Calculated properties

We ran DFT-HSE06 on Li5MgSnBi (Pmm2) and found that its density is 4.21 g/cm³. We ran r2SCAN+U on CaNiSi2O6 (C2/c) and found that its density is 3.81 g/cm³ and its energy above competing phases is -15 meV/atom. When orthorhombic perovskite barium hafnium sulfide is calculated with DFT-r2SCAN, the density is 5.55 g/cm³, the energy above competing phases is -23 meV/atom and the cohesive energy is 5.59 eV/atom. When Lu3PbB (Pm-3m) is calculated with DFT-r2SCAN, the density is 10.60 g/cm³, the energy above competing phases is 5 meV/atom, the cohesive energy is 4.94 eV/atom and the states at Fermi level is 0.23 per eV per atom. When PtF4 (C2/c) (no spin) is calculated with r2SCAN+rVV10, the density is 6.49 g/cm³ and the cohesive energy is 3.34 eV/atom. Measurements on PtF4 (Fdd2) find a density of 7.08 g/cm³. We ran DFT-PBE on Cr2B3 (Cmcm) and found that its density is 5.78 g/cm³, its energy above competing phases is 36 meV/atom, its cohesive energy is 5.83 eV/atom and its states at Fermi level is 0.68 per eV per atom. Experimentally, it has a density of 5.6 g/cm³ (theoretical density). When Lu4Pt7Ga6 (Im-3m) is calculated with DFT-r2SCAN, the density is 14.07 g/cm³, the energy above competing phases is -43 meV/atom, the cohesive energy is 5.48 eV/atom and the states at Fermi level is 0.24 per eV per atom. When Na4Pt2Be (I4/mmm) is calculated with r2SCAN+rVV10, the density is 5.26 g/cm³, the energy above competing phases is 161 meV/atom, the cohesive energy is 3.09 eV/atom and the states at Fermi level is 0.25 per eV per atom. When FeTcO3 (Cc) is calculated with r2SCAN+U+rVV10, the density is 6.23 g/cm³ and the energy above competing phases is 43 meV/atom. When ThIrGe (Pnma) is calculated with DFT-r2SCAN, the density is 13.38 g/cm³, the cohesive energy is 6.61 eV/atom and the states at Fermi level is 0.934 per eV per atom. We ran DFT-r2SCAN on NaCoAs (P4/nmm) and found that its density is 4.98 g/cm³, its energy above competing phases is 19 meV/atom, its cohesive energy is 3.22 eV/atom and its states at Fermi level is 0.64 per eV per atom. When OsMoBr6 (Pmm2) is calculated with r2SCAN+U+rVV10, the density is 5.66 g/cm³ and the energy above competing phases is 55 meV/atom.